Simulation summary

V4P7 (space group P-42m) was studied in r²SCAN (remark: the magnetic order is undecided), where its net magnetic moment μ equals 0.0 μ_B/atom.
Within r²SCAN, Au1 Ge2 Pd8 (space group C2/m, #12) is found to have a net magnetic moment μ of 0.0 μ_B/atom.
La2 Nb2 O12 Sr1 W1 (space group I4₁/a, #88) was studied in r²SCAN, where its net magnetic moment μ equals 0.0 μ_B/atom.
Within r2SCAN+rVV10, B2 C1 Th1 (space group R3̄m, #166) is found to have a net magnetic moment μ of 0.0 μ_B/atom.
Within r2SCAN+rVV10, I1 Po5 Te4 (space group I4/mmm, #139) is found to have a net magnetic moment μ of 0.0 μ_B/atom.
Mn2 Nb1 P12 (space group C2/c, #15) was studied in r²SCAN, where its net magnetic moment μ equals 0.0 μ_B/atom.
Within r²SCAN, Au2 Ra1 S4 Sn1 (space group I222, #23) is found to have a net magnetic moment μ of 0.0 μ_B/atom.
Within HSE06, Al2 La2 O7 Ra1 (space group I4/mmm, #139) is found to have a net magnetic moment μ of 0.0 μ_B/atom.
Within r2SCAN+rVV10, As2 Mg1 (space group Pna2₁, #33) is found to have a net magnetic moment μ of 0.0 μ_B/atom.
Within r²SCAN, CaNb4O8 (space group Cm) is found to have a net magnetic moment μ of 0.0 μ_B/atom.
Within r²SCAN, nickel(II) telluride (space group R3m, #160) is found to have a net magnetic moment μ of 0.0 μ_B/atom.
La1 Sn1 Te1 (space group P4/nmm, #129) was studied in r2SCAN+rVV10, where its net magnetic moment μ equals 0.0 μ_B/atom.
KNa3Li4(O2)4 (space group P-3m1) was studied in r²SCAN, where its net magnetic moment μ equals 0.0 μ_B/atom.
Within r²SCAN, ScAlO3 (space group P-6m2) is found to have a net magnetic moment μ of 0.0 μ_B/atom.
Within r²SCAN, Ce2Ta3V3S12 (space group P-62m) is found to have a net magnetic moment μ of 0.1 μ_B/atom.
Within PBEsol, Ga1 In1 Ni3 Zn1 (space group P6̄m2, #187) is found to have a net magnetic moment μ of 0.0 μ_B/atom.
Ti3GeO8 (space group P-4m2) was studied in HSE06+D3, where its net magnetic moment μ equals 0.0 μ_B/atom.
Mg3 N8 Nb1 Zr4 (space group R3̄m, #166) was studied in r²SCAN, where its net magnetic moment μ equals 0.0 μ_B/atom.
Within r²SCAN, Cd1 O2 Sr1 (space group Pnma, #62) is found to have a net magnetic moment μ of 0.0 μ_B/atom.
Ba1 Cu1 O4 (space group P1̄, #2) was studied in r2SCAN+U, where its net magnetic moment μ equals 0.0 μ_B/atom.
B3 beryllium sulfide was studied in HSE06, where its net magnetic moment μ equals 0.0 μ_B/atom.
Within PBEsol, B3 Be1 Ir1 (space group Pmn2₁, #31) is found to have a net magnetic moment μ of 0.0 μ_B/atom.
Within r²SCAN, Fe3 Mg2 N8 Si3 (space group C2, #5) (remark: the magnetic order is undecided) is found to have a net magnetic moment μ of 0.2 μ_B/atom.
B22 P4 S3 (space group R3̄m, #166) was studied in r²SCAN, where its net magnetic moment μ equals 0.0 μ_B/atom.